First-principles data

Task: estimate the DFT-PBE result for V_{Ga}^{×} in Sc3AlGa2N6 [C2/m] (36-atom cell).
Answer: mean outward shift of the defect site's first shell of neighbours 0.116 Å and largest shift of a host atom 0.142 Å

Q: What does DFT-PBEsol give for V_{Tl}^{×} in TlScS2 [P63/mmc] (under +1% of biaxial strain in the (0001) plane, 32-atom cell)?
A: The mean outward shift of the defect site's first shell of neighbours is 0.040 Å and the largest shift of a host atom is 0.043 Å.

Q: What does DFT-PBE give for a neutral Zn vacancy (site 4 of 6) in Zn6S5Se [P3m1] (36-atom cell)?
A: The mean outward shift of the defect site's first shell of neighbours is -0.010 Å and the largest shift of a host atom is 0.093 Å.

Task: estimate the DFT-PBEsol result for a neutral N-on-S antisite in Zr2N2S [P63/mmc] (30-atom cell).
Answer: mean outward shift of the defect site's first shell of neighbours -0.071 Å and largest shift of a host atom 0.131 Å

Q: What does DFT-r2SCAN give for V_{Hg}^{×} in Cd2HgTe3 [I-4m2] (30-atom cell)?
A: The mean outward shift of the defect site's first shell of neighbours is -0.251 Å and the largest shift of a host atom is 0.253 Å.

Task: estimate the DFT-PBE result for Pd_{Zn}^{×} (next to 8 Cd, 2 Pt and 2 Zn) in PdPtCd4Zn2 [Pmm2] (32-atom cell).
Answer: mean outward shift of the defect site's first shell of neighbours -0.015 Å and largest shift of a host atom 0.139 Å

Task: estimate the DFT-r2SCAN result for V_{Si}^{×} in A15 trichromium silicide (32-atom cell).
Answer: mean outward shift of the defect site's first shell of neighbours -0.060 Å and largest shift of a host atom 0.060 Å

Q: What does PBE+D3(BJ) give for a neutral C vacancy in Ge2CO2 [I-4m2] (25-atom cell)?
A: The mean outward shift of the defect site's first shell of neighbours is -0.088 Å and the largest shift of a host atom is 0.274 Å.

Task: estimate the DFT-PBE result for a neutral Al vacancy in GaAlNAs [R3m] (28-atom cell).
Answer: mean outward shift of the defect site's first shell of neighbours 0.560 Å and largest shift of a host atom 0.566 Å

Task: estimate the DFT-r2SCAN result for a neutral P vacancy in MoPO5 [P4/n] (28-atom cell).
Answer: mean outward shift of the defect site's first shell of neighbours 0.195 Å and largest shift of a host atom 0.197 Å

Task: estimate the DFT-PBE result for V_{Li}^{×} in body-centered cubic elemental lithium (32-atom cell).
Answer: mean outward shift of the defect site's first shell of neighbours -0.176 Å and largest shift of a host atom 0.176 Å

Q: What does DFT-PBE give for V_{Pt}^{×} in NiAs-type PtSb [P63/mmc] (32-atom cell)?
A: The mean outward shift of the defect site's first shell of neighbours is -0.051 Å and the largest shift of a host atom is 0.200 Å.

Task: estimate the PBE+D3(BJ) result for a neutral Te vacancy in trigonal Te [P3221] (27-atom cell).
Answer: mean outward shift of the defect site's first shell of neighbours -0.216 Å and largest shift of a host atom 0.227 Å

Task: estimate the DFT-PBEsol result for V_{O}^{×} (next to 2 Sn) in Ba2ZrSnO6 [P4/mmm] (30-atom cell).
Answer: mean outward shift of the defect site's first shell of neighbours -0.091 Å and largest shift of a host atom 0.205 Å

Task: estimate the DFT-r2SCAN result for V_{O}^{×} in paratellurite (tellurium(IV) oxide) (24-atom cell).
Answer: mean outward shift of the defect site's first shell of neighbours -0.118 Å and largest shift of a host atom 0.246 Å

Task: estimate the PBE+D3(BJ) result for Se_{S}^{×} (site 2 of 5) in NbW3S5Se3 [Cm] (24-atom cell).
Answer: mean outward shift of the defect site's first shell of neighbours 0.033 Å and largest shift of a host atom 0.045 Å

Q: What does DFT-PBE give for V_{Ca}^{×} (6-fold site) in LiCa4GaAs4 [Cm] (30-atom cell)?
A: The mean outward shift of the defect site's first shell of neighbours is 0.064 Å and the largest shift of a host atom is 0.328 Å.

Task: estimate the DFT-PBE result for V_{Cl}^{×} (site 1 of 3) in Tl5RbCl5Br [Pmmm] (24-atom cell).
Answer: mean outward shift of the defect site's first shell of neighbours -0.062 Å and largest shift of a host atom 0.095 Å

Task: estimate the DFT-r2SCAN result for V_{Pd}^{×} in half-Heusler HfPdSn (24-atom cell).
Answer: mean outward shift of the defect site's first shell of neighbours -0.093 Å and largest shift of a host atom 0.106 Å

Q: What does DFT-PBE give for a neutral Y vacancy (site 2 of 2) in YScInN3 [Cmmm] (24-atom cell)?
A: The mean outward shift of the defect site's first shell of neighbours is 0.112 Å and the largest shift of a host atom is 0.167 Å.

Q: What does DFT-PBE give for V_{As}^{×} in AuCoAs2 [P-3m1] (36-atom cell)?
A: The mean outward shift of the defect site's first shell of neighbours is 0.119 Å and the largest shift of a host atom is 0.261 Å.

Q: What does DFT-PBEsol give for a neutral Ga vacancy in GaIn3Sb4 [Amm2] (32-atom cell)?
A: The mean outward shift of the defect site's first shell of neighbours is -0.333 Å and the largest shift of a host atom is 0.416 Å.

Task: estimate the DFT-PBEsol result for Ag_{Cs}^{×} in caesium silver antimony chloride double perovskite [Fm-3m] (30-atom cell).
Answer: mean outward shift of the defect site's first shell of neighbours -0.039 Å and largest shift of a host atom 0.959 Å

Task: estimate the DFT-r2SCAN result for a neutral O vacancy in KPd2O3 [R-3m] (24-atom cell).
Answer: mean outward shift of the defect site's first shell of neighbours -0.077 Å and largest shift of a host atom 0.150 Å